Computed values

Formula, Case, Functional, Remark, ¹⁷O C_Q [MHz]
low-density amorphous InGaZnO4 (5.24 g/cm³), "O atom (bonded to 1 In, 1 Ga and 1 Zn at 1.81 to 2.08 Å), defect-free, quenched sample 8", HSE06 on r2SCAN geometries, such values missed their lab check; a learned potential made the glass, 5.45